{"formula": "V₂SrBa₂O₈", "sg": "R3m", "xc": "DFT-r2SCAN", "remark": "has imaginary modes", "largest imaginary phonon frequency [cm⁻¹]": -110, "phonon cutoff frequency [cm⁻¹]": 935, "frequency of the highest longitudinal optical (LO) mode at the Γ point [cm⁻¹]": 935}
{"formula": "TlCdPr", "sg": "P6₃/mmc", "xc": "DFT-r2SCAN", "remark": "has imaginary modes", "largest imaginary phonon frequency [cm⁻¹]": -76, "phonon cutoff frequency [cm⁻¹]": 154}
{"formula": "Gd₄Ba₃O₉", "sg": "R32", "xc": "DFT-r2SCAN", "remark": "has imaginary modes", "largest imaginary phonon frequency [cm⁻¹]": -24, "phonon cutoff frequency [cm⁻¹]": 644}
{"formula": "ordered SrZr₀.₂₅Ti₀.₇₅O₃", "sg": "Pmmm", "xc": "DFT-r2SCAN", "remark": "has imaginary modes", "largest imaginary phonon frequency [cm⁻¹]": -199, "phonon cutoff frequency [cm⁻¹]": 932}
{"formula": "RhS₂Br₁₂", "sg": "R-3m", "xc": "r²SCAN+rVV10", "remark": "has imaginary modes", "largest imaginary phonon frequency [cm⁻¹]": -16}
{"formula": "VTiFrF₆", "sg": "Imma", "xc": "r²SCAN+U", "remark": "has imaginary modes", "largest imaginary phonon frequency [cm⁻¹]": -66, "phonon cutoff frequency [cm⁻¹]": 597, "frequency of the highest longitudinal optical (LO) mode at the Γ point [cm⁻¹]": 597}
{"formula": "IrSr₂O₅", "sg": "Pnma", "xc": "DFT-r2SCAN", "remark": "has imaginary modes", "largest imaginary phonon frequency [cm⁻¹]": -102, "phonon cutoff frequency [cm⁻¹]": 773}
{"formula": "KRuF6", "sg": "R-3m", "xc": "DFT-r2SCAN", "remark": "has imaginary modes", "largest imaginary phonon frequency [cm⁻¹]": -42, "phonon cutoff frequency [cm⁻¹]": 711, "frequency of the highest longitudinal optical (LO) mode at the Γ point [cm⁻¹]": 704}
{"formula": "Bi₄SiSe₇", "sg": "P-3m1", "xc": "r²SCAN+rVV10", "remark": "has imaginary modes", "largest imaginary phonon frequency [cm⁻¹]": -101, "phonon cutoff frequency [cm⁻¹]": 248, "frequency of the highest longitudinal optical (LO) mode at the Γ point [cm⁻¹]": 248}
{"formula": "ordered Cs₁.₅Rb₀.₅RuO₄", "sg": "P-3m1", "xc": "DFT-r2SCAN", "remark": "has imaginary modes", "largest imaginary phonon frequency [cm⁻¹]": -21, "phonon cutoff frequency [cm⁻¹]": 876, "frequency of the highest longitudinal optical (LO) mode at the Γ point [cm⁻¹]": 874}
{"formula": "AgSrAsO₄", "sg": "Cmcm", "xc": "DFT-r2SCAN", "remark": "has imaginary modes", "largest imaginary phonon frequency [cm⁻¹]": -25, "phonon cutoff frequency [cm⁻¹]": 872, "frequency of the highest longitudinal optical (LO) mode at the Γ point [cm⁻¹]": 872}
{"formula": "CaSnVO5", "sg": "C2/c", "xc": "r²SCAN+U", "remark": "has imaginary modes", "largest imaginary phonon frequency [cm⁻¹]": -51, "phonon cutoff frequency [cm⁻¹]": 840, "frequency of the highest longitudinal optical (LO) mode at the Γ point [cm⁻¹]": 828}